According to harmonic transition-state theory on r2SCAN+rVV10//rev-vdW-DF2, the reaction CH2CH2I* → C2H4* + I* on Ru(0001) (remark: the same calculation in rev-vdW-DF2 missed its lab check on barriers; no saddle, as the path falls straight to the products; a reactant or product has no intact minimum) has a common logarithm of the rate constant of the back reaction in s⁻¹ per site, at 300 °C and unit coverages of -9.2.

At the harmonic transition-state theory on RPBE//rev-vdW-DF2 level, the reaction SiH2Br2* → SiHBr2* + H* on Si-terminated hexagonal MoSi2(10-11) (remark: the surface itself rearranges; a bond is so stretched that an adsorbate may be little more than its pieces; the saddle is mainly another motion than the bond's breaking; further bonds break past the saddle) shows a common logarithm of the rate constant of the back reaction in s⁻¹ per site, at 300 °C and unit coverages of 5.0.

According to harmonic transition-state theory on optB88-vdW//rev-vdW-DF2, the reaction Ir(C2H4)2(Cp)* + H* → Ir(C2H4)2* + CpH* on Ir(100) (remark: the same calculation in rev-vdW-DF2 missed its lab check on barriers; a bond is so stretched that an adsorbate may be little more than its pieces; only an estimate, as no saddle converged) has a common logarithm of the rate constant of the back reaction in s⁻¹ per site, at 300 °C and unit coverages of -19.3.

According to harmonic transition-state theory on optB88-vdW//rev-vdW-DF2, Si3H8* → SiH3SiHSiH3* + H* on Si-terminated C54-TiSi2(111) with preadsorbed N(CH3)2 at 3.7 nm⁻² (A = 1.36 nm²) (remark: the same calculation in rev-vdW-DF2 missed its lab check on clean surfaces' barriers; the surface itself rearranges; the layer rearranges into a higher form than its reference, and a lower one may exist) has a common logarithm of the rate constant of the back reaction in s⁻¹ per site, at 300 °C and unit coverages of 7.3.

According to harmonic transition-state theory on RPBE//rev-vdW-DF2, Ti(C6H6)2* → Ti(C6H6)* + C6H6* on Si/Ti-terminated Ti5Si3(0001) (remark: the program warned about an electronic state) has a common logarithm of the rate constant of the back reaction in s⁻¹ per site, at 300 °C and unit coverages of -4.2.

At the harmonic transition-state theory on RPBE//rev-vdW-DF2 level, the decomposition of surface-bound SiH4 to surface-bound SiH3 and H on Rh(111) with 11.9 coadsorbed F atoms per nm² (A = 1.01 nm²) (remark: an adsorbed state may be short-lived) shows a common logarithm of the rate constant of the back reaction in s⁻¹ per site, at 300 °C and unit coverages of 10.8.

According to harmonic transition-state theory on RPBE//rev-vdW-DF2, CH3OH* → CH3O* + H* on Cp-precovered Mo(321) (2.4 Cp/nm²) (A = 1.67 nm²) (remark: the layer has a lower arrangement that the search missed) has a common logarithm of the rate constant of the back reaction in s⁻¹ per site, at 300 °C and unit coverages of -2.4.

At the harmonic transition-state theory on rev-vdW-DF2 level, the dissociation of adsorbed SiHCl3 into adsorbed SiHCl2 and adsorbed Cl on the Si-terminated (011) surface of IrSi (b < a < c setting) precovered with 19.1 Ir per nm² (A = 1.57 nm²) (remark: this method missed its lab check on clean surfaces' barriers; an adsorbed state may be short-lived; the surface itself rearranges; the saddle is mainly another motion than the bond's breaking) shows a common logarithm of the rate constant of the back reaction in s⁻¹ per site, at 300 °C and unit coverages of -3.0.

According to harmonic transition-state theory on rev-vdW-DF2, the reaction W(CH3)6* → W(CH2)(CH3)5* + H* on W(110) (remark: this method missed its lab check on barriers) has a common logarithm of the rate constant of the back reaction in s⁻¹ per site, at 300 °C and unit coverages of -17.2.

At the harmonic transition-state theory on r2SCAN+rVV10//rev-vdW-DF2 level, the reaction HfCpCl3* → Hf(cyclo[CCHCHCHCH])Cl3* + H* on Si-terminated HfSi(210) (axes b < c < a) (remark: the same calculation in rev-vdW-DF2 missed its lab check on barriers; an adsorbate's ring lies on the surface, and has nearly left its metal; the barrier may be too low, as DFT didn't follow the whole path) shows a common logarithm of the rate constant of the back reaction in s⁻¹ per site, at 300 °C and unit coverages of 6.5.

According to harmonic transition-state theory on RPBE//rev-vdW-DF2, the splitting of surface-bound SiH2I2 into adsorbed SiH2I and one iodine adatom on the silicon-terminated (10-12) face of NbSi2 precovered with 16.9 niobium atoms per square nanometer (A = 1.53 nm²) (remark: the surface itself rearranges; the layer rearranges into a lower form than its reference; an adsorbed state may be short-lived; the layer has a lower arrangement that the search missed; the layer is metastable; no saddle, as the path falls straight to the products; may be too fast, as any rise to the separated fragments isn't counted; a reactant or product has no intact minimum; further bonds break past the saddle) has a common logarithm of the rate constant of the back reaction in s⁻¹ per site, at 300 °C and unit coverages of -17.1.

According to harmonic transition-state theory on optB88-vdW//rev-vdW-DF2, the surface step Si3H8* → SiH3SiH2* + SiH3* on Si-terminated tetragonal WSi2(112) with a preadsorbed CH3 coverage of 4.8 nm⁻² (A = 1.24 nm²) (remark: the same calculation in rev-vdW-DF2 missed its lab check on clean surfaces' barriers; the layer rearranges into a higher form than its reference, and a lower one may exist; the barrier may be too high, as the path starts above the reactants' lowest state; DFT didn't follow the whole path) has a common logarithm of the rate constant of the back reaction in s⁻¹ per site, at 300 °C and unit coverages of 4.5.

At the harmonic transition-state theory on rev-vdW-DF2 level, the reaction CH2CHCH* → CHCHCH* + H* on Ni-terminated δ-Ni2Si(100) (axes b < a < c) precovered with 15.3 Si per nm² (1.05 nm² cell) (remark: this method missed its lab check on clean surfaces' barriers) shows a common logarithm of the rate constant of the back reaction in s⁻¹ per site, at 300 °C and unit coverages of 2.1.

According to harmonic transition-state theory on rev-vdW-DF2, the reaction Si3H8* → SiH3SiH2* + SiH3* on Si-terminated MnP-type RhSi(011) (axes b < a < c) precovered with 4.4 PF3 per nm² (A = 1.58 nm²) (remark: this method missed its lab check on clean surfaces' barriers; an adsorbed state may be short-lived; only an estimate, as no saddle converged) has a common logarithm of the rate constant of the back reaction in s⁻¹ per site, at 300 °C and unit coverages of 4.6.

According to harmonic transition-state theory on optB88-vdW//rev-vdW-DF2, CpAl(N(CH3)2)(ads) → Al(N(CH3)2)(ads) + Cp(ads) on the Al/Ru-terminated (110) surface of RuAl (remark: the same calculation in rev-vdW-DF2 missed its lab check on barriers) has a common logarithm of the rate constant of the back reaction in s⁻¹ per site, at 300 °C and unit coverages of 8.7.

According to harmonic transition-state theory on RPBE//rev-vdW-DF2, SiH3Cl* ⟶ SiH3* + Cl* on a 9.5 nm⁻² Cl-precovered, Si-terminated NiSi2(111) surface (A = 1.15 nm²) (remark: the surface itself rearranges; the layer rearranges into a higher form than its reference, and a lower one may exist) has a common logarithm of the rate constant of the back reaction in s⁻¹ per site, at 300 °C and unit coverages of -0.7 and a log10 of the reactive sticking probability at 300 °C, assuming no blocking by the layer of -42.3.